Simulation summary

tetragonal strontium palladium phosphide (SrPd2P2) (I4/mmm) by r²SCAN → mean coefficient of linear thermal expansion at 100 K 13.8 ppm/K, mean coefficient of linear thermal expansion at 200 K 17.5 ppm/K, mean coefficient of linear thermal expansion at 300 K 18.6 ppm/K, mean coefficient of linear thermal expansion at 400 K 19.0 ppm/K, mean coefficient of linear thermal expansion at 500 K 19.3 ppm/K, mean coefficient of linear thermal expansion at 700 K 19.5 ppm/K
cubic magnesium rhodium boride (Mg8Rh4B) (Fd-3m) by r²SCAN → mean coefficient of linear thermal expansion at 100 K 6.1 ppm/K, mean coefficient of linear thermal expansion at 200 K 9.8 ppm/K, mean coefficient of linear thermal expansion at 300 K 11.0 ppm/K, mean coefficient of linear thermal expansion at 400 K 11.6 ppm/K, mean coefficient of linear thermal expansion at 500 K 11.9 ppm/K, mean coefficient of linear thermal expansion at 700 K 12.1 ppm/K
SrPtSb (P-6m2) by r2SCAN+rVV10 → mean coefficient of linear thermal expansion at 100 K 10.1 ppm/K, mean coefficient of linear thermal expansion at 200 K 11.8 ppm/K, mean coefficient of linear thermal expansion at 300 K 12.2 ppm/K, mean coefficient of linear thermal expansion at 400 K 12.4 ppm/K, mean coefficient of linear thermal expansion at 500 K 12.5 ppm/K, mean coefficient of linear thermal expansion at 700 K 12.7 ppm/K
VGe2 (P6222) by r²SCAN → mean coefficient of linear thermal expansion at 100 K 7.2 ppm/K, mean coefficient of linear thermal expansion at 200 K 11.1 ppm/K, mean coefficient of linear thermal expansion at 300 K 12.1 ppm/K, mean coefficient of linear thermal expansion at 400 K 12.5 ppm/K, mean coefficient of linear thermal expansion at 500 K 12.7 ppm/K, mean coefficient of linear thermal expansion at 700 K 12.8 ppm/K